[HSE06] NaLiCaBr4 in Pnma: theoretical least direct gap = 5.81 eV
[r2SCAN+rVV10] monoclinic Ga4Sb3As in C2, No. 5: density = 5.56 g/cm³, energy above competing phases = 12 meV/atom, cohesive energy = 3.19 eV/atom
[r2SCAN] orthorhombic Y2ZrO5 in Cmcm, No. 63 (remark: without LO-TO splitting): top optical phonon = 704 cm-1
[r2SCAN] cubic SnN2 in Pa-3, No. 205: density = 7.40 g/cm³, energy above competing phases = 358 meV/atom, cohesive energy = 3.93 eV/atom
[r2SCAN] Mg2Ti3Pt23 in R-3m: shear modulus = 87 GPa, Young's modulus = 234 GPa
[r2SCAN] GaTe in P-3m1: energy of formation = -0.43 eV/atom; vs measured: GaTe (C2/m): formation enthalpy -78 kJ/mol, or -0.40421 eV/atom (298 K, calorimetry)
[r2SCAN+U+rVV10] FeReO5 in Cc, (11-1) surface (remark: perhaps lowered by a distortion): surface energy = 0.64 J/m2
[r2SCAN+rVV10] tetragonal Ca3YCu3O6Cl2 in I4mm, No. 107: bulk modulus = 101 GPa
[r2SCAN+rVV10] tetragonal ScAsS in P4/nmm, No. 129: theoretical band gap = 0.00 eV
[PBEsol] LaPd2Ga3 in P6/mmm, (11-21) surface: work function = 3.91 eV
[HSE06] Co8Mn7CrS16 in P-4: theoretical band gap = 1.71 eV
[HSE06] tetragonal Cu2CdSiSe4 in I-42m, No. 121: theoretical least direct gap = 1.52 eV, theoretical band gap with spin-orbit coupling = 1.44 eV
[r2SCAN] (10-2) monoclinic PdPtBi2Sb2 surface in P2_1, No. 4: surface energy = 0.72 J/m2
[r2SCAN+rVV10] tetragonal Sc3AlTe4Se2 in I4_1/amd, No. 141, Cu interstitial (remark: in a cell of 40 atoms): volume that one added Cu atom takes up = 7.2 Å³
[r2SCAN+rVV10, averaged at 300 K] N-phase sodium niobate: mean hole mass = 3.96 mₑ
[HSE06, as a correction to r2SCAN+rVV10] Cs8TaNbAs2S6 in P1, (01-1) surface: ionisation energy by HSE06 = 3.12 eV, electron affinity by HSE06 at the most stable face = 0.54 eV
[r2SCAN+rVV10] triclinic PmCd2F7 in P-1, No. 2: energy of formation = -3.32 eV/atom
[r2SCAN+rVV10] tetragonal ThOTe (thorium oxytelluride) in P4/nmm, No. 129: bulk modulus = 86 GPa
[r2SCAN] NbPtAl in P63/mmc: bulk modulus = 198 GPa
[r2SCAN+rVV10] trigonal Cd2Co(BF4)2F6 in P-3, No. 147: energy of formation = -2.60 eV/atom
[r2SCAN+rVV10] orthorhombic Ba2O in Ibam, No. 72 (remark: the magnetic order is undecided): largest atomic moment = 0.01 μB, magnetisation = 0.02 T, size of the spin polarisation at Fermi level = 20 %
[HSE06+D3] KH11C6O2 in P-1: theoretical least direct gap = 6.54 eV, density = 1.34 g/cm³, energy above competing phases = 45 meV/atom
[LDA] (01-13) trigonal CsSc2S3 surface in P-3m1, No. 164: surface energy = 0.61 J/m2
[r2SCAN] cubic NaMg6GaS8 in Fm-3m, No. 225: volume = 17.8 Å³/atom